r2SCAN predicts that CaMg₈Ni₄ in I4/mmm, No. 139 has a closest Mg–Ni contact distance of 2.68 Å and a closest Ca–Mg contact distance of 3.09 Å.